formula; system; method; remark; result
2×2 Al adatom structure of clean AlN(000-1); "reaction SiH2Cl2(g) → SiH2Cl* + Cl* (dissociative adsorption; SiH2Cl goes to the N rest atom and Cl to the Al adatom) at an adatom and the nearest rest atom (bare Al and bare N), surface supercell of 1.00 nm²"; RPBE//r2SCAN+rVV10; not checked against measurements; "adsorption energy before reaction (negative if bound) -0.39 eV; reaction energy (from the separated reactants to the product) -3.28 eV"
amorphous SiO2 with 4.1 F per nm²; etch step (*O)3SiF + HF(g) → (*O)2SiF2 + *OH (HF breaking the Si-O back bond), at the Si that starts bonded to F at 1.56, O at 1.61, O at 1.62 and O at 1.64 Å, whose 1.64 Å bond breaks, 1.45 nm² cell; RPBE//r2SCAN+rVV10; "not checked against measurements; one patch of a glass that a learned potential made; one site of one small amorphous model; the surface is metastable, as it has a lower form"; "adsorption energy before reaction (negative if bound) 0.04 eV; reaction energy (from the separated reactants to the product) -1.23 eV; reaction energy (from the separated reactants to the product, at the best site found) -1.31 eV"
2×1-reconstructed Si(001), otherwise H-terminated; reaction AsCl3(g) → AsCl2* + Cl* (dissociative adsorption) at neighbouring atoms of two dimers in one row (bare Si and bare Si), surface supercell of 2.36 nm²; RPBE//r2SCAN+rVV10; not checked against measurements; "adsorption energy before reaction (negative if bound) -0.18 eV; reaction energy (from the separated reactants to the product) -2.37 eV"
Ge(111), with one H on each top Ge atom; etch step (*Ge)SiH2(OH) + HCl(g) → *GeH + SiH2Cl(OH)(g) (HCl breaking the last Si-Ge back bond), 1.25 nm² cell; HSE06-D3(BJ)//r2SCAN+rVV10; not checked against measurements; "adsorption energy before reaction (negative if bound) -0.34 eV; reaction energy (from the separated reactants to the separated products) -0.48 eV; reaction energy (from the separated reactants to the adsorbed products, before desorption) -0.78 eV; desorption energy of the gaseous product 0.30 eV"
a-Al₂O₃ with 7.2 F/nm²; ligand transfer F* + SiCl(CH3)3 → Cl* + SiF(CH3)3, which hands Cl to a top Al atom (originally bonded to 2 O and 2 F), cell area 1.11 nm²; RPBE//r2SCAN+rVV10; "not checked against measurements; one patch of a glass that a learned potential made; the surface is metastable, as it has a lower form"; "adsorption energy before reaction (negative if bound) -0.18 eV; reaction energy (from the separated reactants to the separated products) -0.05 eV; reaction energy (from the separated reactants to the adsorbed products, before desorption) 0.26 eV; desorption energy of the gaseous product -0.31 eV"
clean (110)-oriented InSb surface; "reaction Ga(CH3)3(g) → Ga(CH3)2* + CH3* (dissociative adsorption; Ga(CH3)2 goes to the Sb atom and CH3 to the In atom) at two bonded surface atoms (bare In and bare Sb), surface supercell of 1.80 nm²"; HSE06-D3(BJ)//r2SCAN+rVV10; not checked against measurements; "adsorption energy before reaction (negative if bound) -0.81 eV; reaction energy (from the separated reactants to the product) -1.16 eV"
unpassivated InP(110) surface; reaction InMe3 → InMe2* + Me* (dissociative adsorption), surface supercell of 1.47 nm²; RPBE//r2SCAN+rVV10; not checked against measurements; "adsorption energy before reaction (negative if bound) -0.11 eV; reaction energy (from the separated reactants to the product) -0.45 eV; reaction energy (from the separated reactants to the product, at the best site found) -0.51 eV"
H-terminated Si₀.₅Ge₀.₅(100)-(2×1) with one H per dimer atom; etch step (*Ge)(*Si)(*SiH)Ge(OH) + H2O(g) → (*Ge)(*SiH)Ge(OH)2 + *SiH (H2O breaking the Ge-Si back bond), Ge with O at 1.81 Å, Si at 2.40 and 2.48 Å and Ge at 2.45 Å in the initial state, 2.40 Å bond ruptured, 1.22 nm² per cell; rev-vdW-DF2//r2SCAN+rVV10; "not checked against measurements; one random arrangement of the alloy"; "adsorption energy before reaction (negative if bound) -0.46 eV; reaction energy (from the separated reactants to the product) 0.28 eV"